DFT results

[HSE] monoclinic HfO2 (P21/c), F on O's site next to Nb on Hf's site, charge -1, spin 1/2, on the O site with 3 Hf at a mean 2.08 Å, about C1 symmetry, nucleus: Nb with 6 O at 2.10 to 2.28 Å and 1 F at 2.24 Å, part of the defect and with the most spin (remark: transition-metal guests' couplings missed their lab check; this charge is never the stable one; the orbital term is left out, and may be large): axial part (A∥ − A_iso)/2 of the niobium-93 hyperfine tensor = -71.8 MHz